Formula, Space group, Method, Mean atomic volume [A^3/atom]
NbV2Si6, C222, PET-OMat-S (machine-learned potential), 13.5